Simulation summary

Q: What does r2SCAN+rVV10 shifted to the HSE06 gap give for MnBaSe2 (P21/c)?
A: The refractive index in the long-wavelength limit is 2.25, the high-frequency relative permittivity is 5.07, the n at 589 nm is 2.38, the long-wavelength Δn is 0.074, the birefringence at a wavelength of 589 nm is 0.091 and the V-number is 12.